r²SCAN predicts that Mo5Li12O17 (P-1, No. 2) has a magnetization of 0.00 T.
r²SCAN predicts that Cu56Si8N (F-43m) (no spin) has a theoretical density of 8.43 g/cm^3, an E_coh of 4.00 eV/atom and a D(EF) of 0.254 per eV per atom.
r²SCAN+U gives CaGeVO4 (Pnma) a highest magnetic moment on any atom of 2.27 μ_B, a magnetization of 0.00 T and an energy by which FM order is favored over the best competing order of -34 meV per magnetic atom.
r²SCAN gives Al4PbCaO8 (P2_1, No. 4) a total magnetic moment per atom of 0.00 Bohr magnetons per atom.